We ran scalar-relativistic LDA on an isolated pair of neutral W and Pb atoms (lowest electronic state found, relative to the separate atoms) (remark: not checked against measurements; lacks spin-orbit coupling, which matters here) and found that its V(r = 2 Å) is 1.704 eV, its V(r = 2.2 Å) is -1.525 eV, its V(r = 2.4 Å) is -2.850 eV and its V(r = 2.6 Å) is -3.195 eV.

We ran ωB97M-V/SMD//B3LYP-D4 on the Si-O bond-breaking step in wet etching of Hf silicate by aqueous HF (cluster model Si(OH)₃-OHf(OH)₃) (3 further explicit waters, etchant at 1 mol/L, an alternative to the lowest path found, associative path) (remark: this method missed its lab check; the metal has fewer neighbors than in many solids, so may react far more easily than its film; the metal may hold too few waters; forms with a further bridge, which can be much lower, were left out) and found that its Gibbs free energy barrier at 25 °C (largest rise from the reactants or any preceding minimum) is 65.1 kJ mol⁻¹.

We ran r2SCAN+rVV10 on tricarbonyl(1,3-cyclohexadiene)ruthenium adsorbed on a full inhibitor layer of acetic acid (bound by AcOH + OH* → C2H3O2* + H2O; 3.4 per nm²) on amorphous SiO2 with 4.1 OH per nm² (1.45 nm² cell) (remark: one patch of a glass that a learned potential made; the slab has a lower form) and found that its shortest distance from the molecule's H to an inhibitor's O is 2.53 Å, its precursor Ru height relative to the top of the undisturbed layer (highest heavy atom) is 0.6 Å and its Bader charge of the adsorbate is 0.01 e.

When anti-aligned bilayer HfS₂ under interlayer sliding (initial stacking AbC AcB, final stacking AbC BaC) (at -2% biaxial strain, sites lettered from the bottom, anions in capitals) is calculated with optB86b-vdW (remark: not checked against measurements; sensitive to the choice of valence shells), the shear domain wall energy (Frenkel-Kontorova model) is 0.665 eV/nm, the line energy of a tensile domain wall in the Frenkel-Kontorova model is 1.058 eV/nm and the tensile soliton width (Frenkel-Kontorova model) is 7.78 nm.

We ran r2SCAN+rVV10 on polar orthorhombic (Pca21) ZrO2 with Ba on 3.12% of the cation sites and compensating vacancies on 1.56% of the O sites ((111) film at 0% biaxial strain, one quasi-random Zr31BaO63 cell, single domain, axis 1 the long one and 3 along the polarization as counted from fluorite) (remark: not checked against measurements) and found that its piezoelectric coefficient e33 is -1.65 C m⁻², its piezoelectric coefficient e31 is -1.63 C m⁻², its piezoelectric coefficient e32 is -2.06 C m⁻², its piezoelectric coefficient e15 is -0.26 C m⁻² and its piezoelectric coefficient e24 is 0.64 C m⁻².

When the gas-phase dissociative ionization e⁻ + SiMe2Cl → SiMeCl⁺ + CH3 + 2 e⁻ is calculated with B2GP-PLYP-D3(BJ)//ωB97X-D3(BJ) (remark: not checked against measurements), the reaction threshold energy from thermochemistry at 0 K is 10.86 eV.

When the aqueous ligand substitution [Ti(OH)₄(H₂O)₂] + H₃PO₄ → [TiO(HPO₄)(H₂O)₄] + H₂O (ligand, in any protonation state: phosphate) is calculated with ωB97M-V/SMD//B3LYP-D4 with 12 explicit outer waters (remark: not checked against measurements, and ωB97M-V/SMD's mean absolute error on binding constants is 1.8 log units), the logarithm of the equilibrium constant (log_10 K) at 25 °C is 7.6 and the standard reaction Gibbs energy at 25 °C is -43.2 kJ mol⁻¹.

When the reaction SiHCl2* → SiCl2* + H* on Rh(211) is calculated with rev-vdW-DF2 (remark: not checked against measurements), the ΔrE for separately adsorbed species is -0.96 eV.

When an O vacancy near the interface of amorphous Al2O3 on amorphous InGaZnO4 (4.3 Å into the amorphous Al2O3 from interface 1, at a site bonded to 4 Al) is calculated with TASK (remark: one site in one model; one charge is only metastable; includes a wider rearrangement of the stack; a lower structure may be missing; the same calculation in HSE06 missed its lab check), the +2/+1 CTL referenced to the VBM of amorphous InGaZnO₄ is 3.46 eV and the +2/0 CTL referenced to the VBM of amorphous InGaZnO₄ is 3.42 eV.

When S substituting for Cu at the metastable form of the coincidence interface of Al-terminated θ-CuAl2(001) with Ta-terminated WC-type TaN(0001) (substituting for Cu 3.2 Å from the interface plane, one solute atom per 1.08 nm², matched at 3:15 surface cells, rotated by 15°, TaN strained by 0.1% and -3.7%) is calculated with r²SCAN (remark: not checked against measurements; an idealized interface, with no sites tried inside the TaN; the clean interface may be only metastable; the solute relaxes over 1 Å off that site), the segregation energy E_seg (zero: solute substituting in bulk CuAl₂, negative: bound) is -1.45 eV.

When the reaction ScCp2Cl* → Sc(cyclo[CCHCHCHCH])CpCl* + H* on Al/Sc-terminated Al3Sc(111) is calculated with RPBE//rev-vdW-DF2 (remark: this method puts whole depositions too far uphill), the ΔrE for separately adsorbed species is -0.19 eV.

We ran scalar-relativistic MP2 on an isolated pair of neutral Li and W atoms (lowest electronic state found, head-on collision, by centre-of-mass energy) (remark: not checked against measurements; lacks spin-orbit coupling, which matters here; less sure, as one determinant describes the pair poorly) and found that its apsis of the collision at 1 eV is 1.781 Å and its apsis of the collision at 3 eV is 1.607 Å.